We ran DFT-PBEsol on the monoclinic PbSSnTe(010) surface (#11) (10.8 Å thick film) and found that its E_vac − E_CBM is 4.03 eV. When a sheet of TlOCl (Pmmn) (1 layer) is calculated with r2SCAN+D3(BJ), the E_vac − E_CBM is 6.39 eV. We ran DFT-PBEsol on the tetragonal Al4InSb5(100) surface (#82) (14.8 Å thick film) and found that its E_vac − E_CBM is 4.36 eV. When a neutral vacant chlorine site (Va_Cl) (2-fold site) in a sheet of AgAuCl4 (36-atom simulation cell) is calculated with DFT-HSE06 (remark: doubtful), the E_vac − E_CBM is 5.83 eV. When the orthorhombic Ag2GeO3(100) surface (#36) (4.8 Å thick film) is calculated with DFT-r2SCAN, the E_vac − E_CBM is 4.22 eV. When the tetragonal ClNTh(100) surface (#129) (12.1 Å thick film) is calculated with DFT-HSE06, the E_vac − E_CBM is 1.51 eV. We ran HISS on the rhombohedral Cl2CuK(10-10) surface (#166) (9.8 Å thick film) and found that its E_vac − E_CBM is 2.77 eV. When the cubic F6NaRb2Rh(110) surface (#225) (6.0 Å thick film) is calculated with DFT-HSE06, the E_vac − E_CBM is 2.12 eV.